[WC] Au2RhNb2(1 1 0) slab (space group Immm, no. 71), film thickness 9.3 Å (remark: doubtful: it includes the strain energy of another functional's geometry): surface energy σ = 1.85 J/m²
[HSE06] tetragonal rutile tin dioxide, platinum replacing tin (Pt_Sn), 1 out of 8 (remark: doubtful: it includes the strain energy of another functional's geometry): substitution energy = 3.71 eV
[HSE06] Al2Ni3Co2(1 1 0) slab (space group C2/m, no. 12), film thickness 9.8 Å (remark: doubtful: it includes the strain energy of another functional's geometry): surface energy σ = 2.13 J/m²
[r²SCAN] Sc4C2SbTe (space group P-6m2, no. 187): D(E) averaged from about 0.4 eV below to about 0.4 eV above E_F = 0.306 states/eV per atom
[PBEsol] Sc5SbSe4 (space group Immm, no. 71): lowest ω_opt(Γ) (< 0 if imaginary) = 58.97 1/cm
[rMS-RPBEl] SnAg2SSe2(0 1 0) slab (space group Cmc2_1, no. 36), film thickness 7.2 Å: VBM depth below vacuum = 5.31 eV
[WC] ζ-vanadium(V) oxide, neutral hydrogen in an interstitial position (H_i), periodic cell with 42 atoms: total spin moment m_s of the cell = 1 Bohr magnetons, highest spin magnetic moment among all atomic sites = 0.477 Bohr magnetons
[r²SCAN+D3(BJ)] In4Se3S (space group Pm, no. 6), two-dimensional crystal, layer number N = 1 (remark: doubtful): VBM depth below vacuum = 6.36 eV
[AM05] Mg5Bi (space group P-62m), (10-10) surface, 9.6 Å film (remark: doubtful: it includes the strain energy of another functional's geometry): surface energy σ = 0.84 J/m²
[HSE06] ZrRhAs (space group P-62m): calculated VBM–CBM gap = 0.00 eV
[mBEEF] ScSbSe2Te (space group Cm, no. 8) (remark: doubtful: it includes the strain energy of another functional's geometry): formation energy per atom = -0.90 eV atom⁻¹
[PBEsol] TaHf4VC6 (space group P1, no. 1), neutral hafnium-site vacancy (v_Hf) (site 4 of 4), 36-atom host supercell, chemical potentials taken from the elemental phases: defect formation enthalpy ΔH_f = 7.88 eV
[r²SCAN+D3(BJ)] Ba2GeBi2 (space group C2/m, no. 12) (remark: doubtful: it includes the strain energy of another functional's geometry): formation energy per atom = -0.81 eV atom⁻¹
[r²SCAN] InSrN(1 0 0) slab (space group P4/nmm, no. 129), film thickness 7.7 Å (remark: doubtful: the gap is so narrow that the bands may be crossed or inverted): calculated smallest direct gap = 0.648 eV
[r²SCAN] InB4P5 (space group Cm, no. 8), neutral phosphorus-site vacancy (V_P) (next to 3 B), 30-atom host supercell, chemical potentials taken from the elemental phases: defect formation enthalpy ΔH_f = 1.71 eV
[vdW-DF3-opt1] nickel diselenide, neutral selenium on the nickel site (Se_Ni) in a sheet, 36-atom supercell, Se-rich conditions (remark: doubtful: it includes the strain energy of another functional's geometry): defect formation enthalpy ΔH_f = 0.86 eV